Computed values

SrMg₃Rh₂ (P6/mmm); DFT (r2SCAN); interband imaginary permittivity ε″ at 3 eV 10; interband imaginary permittivity ε″ at 5 eV 2.8
ScFeIn₂ (Cmcm); DFT (r2SCAN); average QTAIM atomic volume of Sc 13.2 Å³; average QTAIM atomic volume of Fe 18.1 Å³; average QTAIM atomic volume of In 24.5 Å³
MgHf₄InN₂ (P6̄m2); DFT (r2SCAN); average QTAIM atomic volume of Mg 8.3 Å³; average QTAIM atomic volume of Hf 19.4 Å³; average QTAIM atomic volume of In 25.6 Å³; average QTAIM atomic volume of N 12.0 Å³
Sc₂Zr₂BiAs (I4mm); DFT (r2SCAN); interband imaginary permittivity ε″ at 3 eV 11; interband imaginary permittivity ε″ at 5 eV 11